DFT results

We ran HSE06 on an O vacancy near the interface of SiO2 on polar 4H-SiC surfaces (4.0 Å into the amorphous SiO2 from interface 1, the Si face, (0001), of 4H-SiC against SiO2, at a site bonded to 2 Si) (remark: one site in one model; one charge is only metastable; this method missed its lab check) and found that its defect level (+1/0) above E_V of 4H-SiC is -0.23 eV, its thermodynamic charge-transition level ε(+1/0) below the conduction-band minimum of 4H-SiC is 3.37 eV, its (+1/0) charge transition level above the a-SiO2 VBM is 2.10 eV and its thermodynamic transition level (+1/0), energy below the conduction band minimum of amorphous SiO2 is 5.38 eV.

When an extra hydrogen atom in an interstitial position near the Al2O3/SiC(0001) boundary (4H polytype) (3.7 Å into the amorphous Al2O3 from interface 1, the Si face, (0001), of 4H-SiC against Al2O3, bonded to 1 O at charge +1, bonded to 2 Al at charge -1) is calculated with TASK (remark: one site in one model; one charge is only metastable; its depth differs with its charge; the same calculation in HSE06 missed its lab check), the defect level (+1/0) above E_V of 4H-SiC is 3.65 eV.